{"compound": "ILaNiO6", "space_group": "P312, No. 149", "method": "PBEsol+DMFT", "largest local d moment surviving at long times in the paramagnet [μB]": 1.870, "maximum short-time (τ = 0) d-shell moment [μB]": 1.908}
{"compound": "Co3Cr2Cu", "space_group": "P4/mmm, No. 123", "method": "PBEsol+DMFT", "largest local d moment surviving at long times in the paramagnet [μB]": 0.357, "maximum short-time (τ = 0) d-shell moment [μB]": 2.008, "effective mass enhancement": 1.504}
{"compound": "Ni5Ru", "space_group": "Cmmm, No. 65", "method": "PBEsol+DMFT", "largest local d moment surviving at long times in the paramagnet [μB]": 0.366, "maximum short-time (τ = 0) d-shell moment [μB]": 1.567, "effective mass enhancement": 1.695}
{"compound": "TiMnAu6", "space_group": "C2/m", "method": "PBEsol+DMFT", "largest local d moment surviving at long times in the paramagnet [μB]": 3.916, "maximum short-time (τ = 0) d-shell moment [μB]": 3.990}